First-principles data

At the r2SCAN+rVV10 level, the reaction Si-N + HBr → Si-Br + H-N of one molecule with one Si-N bond in hydrogenated a-SiCN containing 39 atom % H (Si$_{36}$N$_{22}$C$_{28}$H$_{54}$ supercell) (at one 1.79 Å bond picked for a low product, with the attacked Si bonded to 4 N, and the leaving N to 3 Si at angles of 112° and 127° to the bond, in the product) (remark: the glass is a bond-switching model) shows a Bader charge on Si at the site of attack of 3.02 e, an atoms-in-molecules (AIM) net charge of the leaving nitrogen of -2.01 e, an atoms-in-molecules (AIM) net charge of the molecule's bromine of -0.72 e and a q$_{Bader}$(transferred H) of 0.45 e.

According to r2SCAN+rVV10, the reaction Si-Si + NH3 → Si-NH2 + H-Si of one molecule with one Si-Si bond in hydrogenated amorphous silicon (a-Si:H) containing 10% hydrogen (H$_{12}$Si$_{108}$ supercell) (at one 2.37 Å bond picked as typical, with the attacked Si bonded to 4 Si, and the leaving Si to 4 Si at angles of 90°, 96° and 116° to the bond, with the molecule beside it, before it reacts) (remark: a learned potential made the glass; other bonds change too) has a Bader charge on Si at the site of attack of -0.02 e, an atoms-in-molecules (AIM) net charge of the leaving silicon of -0.02 e, an atoms-in-molecules (AIM) net charge of the molecule's nitrogen of -1.42 e and a q$_{Bader}$(transferred H) of 0.40 e.